{"compound": "La3NTeSe(010) surface", "space_group": "P21/m, monoclinic", "system": "8.4-Å-thick slab", "method": "r²SCAN", "work function [eV]": 2.81}
{"compound": "Ti3Se4(110) surface", "space_group": "C2/m, monoclinic", "system": "6.7-Å-thick slab", "method": "GGA-PBEsol", "work function [eV]": 4.63}
{"compound": "NbW2Mo4(100) surface", "space_group": "Fmmm, orthorhombic", "system": "7.9-Å-thick slab", "method": "GGA-PBEsol", "work function [eV]": 4.20}
{"compound": "Cr5Fe3(010) surface", "space_group": "Cmmm, orthorhombic", "system": "5.9-Å-thick slab", "method": "r2SCAN+rVV10", "remark": "doubtful", "work function [eV]": 4.87}
{"compound": "Sc5Bi4Se(110) surface", "space_group": "I4/mmm, tetragonal", "system": "11.7-Å-thick slab", "method": "HSE06", "work function [eV]": 3.80}
{"compound": "LiVSi2O6 pyroxene(001) surface", "system": "9.9-Å-thick slab", "method": "GGA-PBEsol", "work function [eV]": 4.90}
{"compound": "UCuGe(11-20) surface", "space_group": "P-6m2, hexagonal", "system": "4.1-Å-thick slab", "method": "LDA", "work function [eV]": 4.46}
{"compound": "Zr4InSiC2(11-20) surface", "space_group": "P-6m2, hexagonal", "system": "6.6-Å-thick slab", "method": "HSE06", "work function [eV]": 2.96}
{"compound": "BaPtAl2(001) surface", "space_group": "Cmcm, orthorhombic", "system": "11.0-Å-thick slab", "method": "GGA-PBEsol", "work function [eV]": 3.51}
{"compound": "LaBiTe(100) surface", "space_group": "Pnma, orthorhombic", "system": "16.0-Å-thick slab", "method": "GGA-PBEsol", "work function [eV]": 4.30}
{"compound": "KAu3Sn3(001) surface", "space_group": "Pmmn, orthorhombic", "system": "9.3-Å-thick slab", "method": "HSE06", "work function [eV]": 4.31}
{"compound": "BaCaPt(100) surface", "space_group": "P4/nmm, tetragonal", "system": "4.7-Å-thick slab", "method": "GGA-PBEsol", "work function [eV]": 2.32}
{"compound": "MgIrZn2", "space_group": "I-4m2", "system": "(100) surface, 3.8 Å film", "method": "r²SCAN", "work function [eV]": 3.60}
{"compound": "Ag7Cu3(110) surface", "space_group": "P4mm, tetragonal", "system": "4.0-Å-thick slab", "method": "HSE06", "work function [eV]": 4.22}
{"compound": "RuCo2CuAl4(100) surface", "space_group": "I4/mmm, tetragonal", "system": "5.9-Å-thick slab", "method": "HSE06", "remark": "doubtful", "work function [eV]": 4.94}
{"compound": "Ag3Al7", "system": "(110) film, about 12 Å thick ({551} on the underlying cubic axes), with Sn for the outermost Al", "method": "GGA-PBEsol", "work function [eV]": 4.22}
{"compound": "BaMgCu2(11-20) surface", "space_group": "R-3m, rhombohedral", "system": "6.8-Å-thick slab", "method": "HSE12s", "work function [eV]": 2.88}
{"compound": "Ta3W2Mo", "space_group": "Cmmm", "system": "(010) surface, 6.8 Å film", "method": "AM05", "work function [eV]": 4.35}
{"compound": "TaPt(101) surface", "space_group": "P4/mmm, tetragonal", "system": "13.8-Å-thick slab", "method": "r2SCAN+SOC", "work function [eV]": 4.90}
{"compound": "MgGa5(110) surface", "space_group": "C2/m, monoclinic", "system": "7.3-Å-thick slab", "method": "BEEF-vdW", "work function [eV]": 4.05}
{"compound": "Zr2MoGe2(100) surface", "space_group": "P4/mbm, tetragonal", "system": "6.8-Å-thick slab", "method": "r2SCAN+SOC", "work function [eV]": 3.95}
{"compound": "body-centered tetragonal Ga(110) surface", "system": "18.0-Å-thick slab", "experimental value": "Ga (Cmce): work function = 4.35 eV (polycrystal, 273 K, photoemission)", "method": "r²SCAN", "work function [eV]": 4.42}
{"compound": "ScZr2Co", "system": "(100) film, about 9 Å thick (on the ordered crystal's own axes), with Ni for the outermost Co", "method": "HSE06", "remark": "doubtful: a missing or small moment may come from starting with too little spin, or none", "work function [eV]": 3.44}
{"compound": "TiPdZnAl(110) surface", "space_group": "F-43m, cubic", "system": "10.9-Å-thick slab", "method": "optB86b-vdW", "work function [eV]": 4.58}
{"compound": "CaIr2B2(010) surface", "space_group": "Fddd, orthorhombic", "system": "9.2-Å-thick slab", "method": "HSE06", "work function [eV]": 4.50}
{"compound": "Sc3Pt2Al(100) surface", "space_group": "Immm, orthorhombic", "system": "7.1-Å-thick slab", "method": "GGA-PBEsol", "work function [eV]": 3.51}
{"compound": "TiPdP", "system": "(001) film, film thickness ~11 Å, plane indexed on the ordered lattice", "method": "GGA-PBEsol", "work function [eV]": 3.92}
{"compound": "Y5GaAl4", "space_group": "P4/mmm", "system": "(110) surface, 5.0 Å film", "method": "r²SCAN", "work function [eV]": 3.09}
{"compound": "Mg3Ag2Ga9(100) surface", "space_group": "C2/m, monoclinic", "system": "12.0-Å-thick slab", "method": "WC", "work function [eV]": 3.80}
{"compound": "Sc2Co2Zn", "system": "(100) film, thickness t ≈ 10 Å (ordered-cell indices), Ni substitution at the outermost Co sites", "method": "GGA-PBEsol", "work function [eV]": 3.89}
{"compound": "CaZnSn(001) surface", "space_group": "Pnma, orthorhombic", "system": "7.9-Å-thick slab", "method": "r2SCAN+SOC", "work function [eV]": 2.52}
{"compound": "ZrMoTe4", "space_group": "Cm, monoclinic", "system": "sheet, number of layers: 2", "method": "v2-sregTM", "work function [eV]": 5.32}